DFT results

crystal & symmetry & case & method & remark & ⁶⁹Ga isotropic hyperfine coupling [MHz] & axial hyperfine coupling constant b of ⁶⁹Ga (with A∥ = a + 2b) [MHz] \\
\hline
beta-gallium(III) oxide & C2/m & complex of substitutional Ca on the Ga site and substitutional Al on the Ga site, charge 0, spin 1/2, on the Ga site with 6 O at a mean 2.00 Å and the Ga site with 6 O at a mean 2.00 Å, about C1 symmetry, nucleus: Ga with 4 O at 1.83 to 1.87 Å, 4.19 Å from the atom with the most spin & HSE06 & the isotropic part lacks core polarization & -7.60 & 1.73 \\
wurtzite gallium nitride & - & complex of a N monovacancy and substitutional Ca on the Ga site, charge +1, spin 1/2, about Cs symmetry, nucleus: Ga with 4 N at 1.92 to 1.99 Å, 5.31 Å from the atom with the most spin, mean of 2 alike & r2SCAN on HSE06 geometries & rough, as it's sensitive to the k-mesh; the isotropic part lacks core polarization; in a test radical the isotropic part was over 25% off the all-electron value & 24.7 & 1.68 \\
zinc-blende GaP & F-43m & Mg on Ga's site next to a vacancy of P, charge -3, spin 1/2, about Cs symmetry, nucleus: Ga with 3 P at 2.42 to 2.51 Å and 1 Mg at 2.95 Å, with the most spin, mean of 2 alike & HSE06 & the isotropic part lacks core polarization & 1897 & 31.3 \\
B1 magnesium oxide & - & complex of substitutional Ti on the Mg site and substitutional Ga on the Mg site, charge 0, spin 1/2, about C2v symmetry, nucleus: Ga with 4 O at 2.08 to 2.24 Å, part of the defect, 2.62 Å from the atom with the most spin & HSE06 & this charge is never the stable one; the isotropic part lacks core polarization & -1555 & 3.11 \\
zinc-blende GaAs & F-43m & interstitial Fe, charge +2, spin 2, about C3v symmetry, nucleus: Ga with 4 As at 2.43 to 2.52 Å and 1 Fe at 3.00 Å, 3.0 Å from the atom with the most spin, mean of 3 alike & DD-PBE0 on HSE06 geometries & the isotropic part lacks core polarization & 5.32 & 0.19 \\